DFT results

Nb in place of one Si atom in the top plane of the Ru/Si-terminated CsCl-type RuSi(110) surface by BEEF-vdW on rescaled rev-vdW-DF2 geometries (remark: the same calculation in rev-vdW-DF2 missed its lab check on pure metals) → Nb_Si defect formation energy with chemical potentials from solid Nb and solid Si 0.54 eV, segregation energy E_seg with respect to the same type of site at a depth of 4.2 Å (negative if this site is favoured) -0.07 eV
bare, unpassivated (001) surface of the monoclinic polymorph of HfO2, C atom (bonded to 3 H and In, and to Hf of the surface) of intact adsorbed InMe3, 0.95 nm⁻² coverage by PBEsol ΔSCF on r²SCAN+rVV10 geometries (remark: its lab check passed, but had no case like this; the surface is metastable, as it has a lower form) → C 1s core ionization energy (relative to the vacuum level of the surface with no adsorbate, calibrated using one experimental peak) 289.00 eV
amorphous indium gallium zinc oxide with an atomic ratio of In:Ga:Zn = 2:3:1, O atom (bonded to 1 In and 2 Ga at 1.83 to 2.09 Å), quenched sample no. 5, free of defects by LAK on r²SCAN geometries (remark: such values missed their lab check; a learned potential made the glass) → ¹⁷O quadrupole coupling C_Q (eQV_zz/h) 4.45 MHz
tantalum nitride [P-6m2], Zn diffusion via vacancies, replacing nitrogen, with a nitrogen-site vacancy as its partner by r2SCAN meta-GGA (remark: not checked against measurements; may not be converged with the cell's size) → vacancy–solute binding energy, positive for attraction 0.91 eV
cubic diamond (carbon), Hf at a substitutional site (HfC), charge -1, spin 1/2, about D2d symmetry, nucleus: C with 4 C at 1.53 to 1.55 Å, 4.38 Å from the atom with the most spin, mean of 8 alike by HSE06 hybrid DFT → A(¹³C) principal value (smallest in magnitude) 9.17 MHz, ¹³C hyperfine tensor eigenvalue with the second-largest absolute value 9.36 MHz, principal ¹³C hyperfine coupling constant of largest magnitude 10.1 MHz, core contribution to A_iso(¹³C) 0.16 MHz
diamond-cubic germanium [Fd-3m], As–S complex (AsGe–SGe), most stable configuration of each charge state by DD-r²SCAN → minimum eigenvalue of the elastic dipole tensor P(q = +1), electron chemical potential at the VBM (positive for a defect that expands the host) -2.6 eV, intermediate principal value of the elastic dipole tensor (positive = expansive) for charge state +1, Fermi level at the VBM -2.6 eV, maximum principal elastic dipole, charge +1, EF − E_VBM = 0 (positive for expansion) 12.1 eV
amorphous In-Zn-O with In:Zn = 2:1, Zn atom (bonded to 5 O; 3.81 Å from the defect) at an O vacancy (charge +2; the missing O was bonded to 4 In; nearest metals In at 2.1 Å, In at 2.3 Å, In at 2.5 Å, In at 2.6 Å and In at 3.3 Å) by LAK on r²SCAN geometries (remark: such values missed their lab check; a learned potential made the glass; the sign means little, as η is near 1) → ⁶⁷Zn quadrupole coupling constant (C_Q) -18.4 MHz
wurtzite zinc oxide [P63mc], Co substitutional on Zn (CoZn), μ_tot(q = +1) = 4 μB, μ_tot(q = 0) = 3 μB by r2SCAN meta-GGA → ΔQ (+1/0) 1.21 amu^½ Å, largest atomic displacement between the +1 and 0 charge states 0.10 Å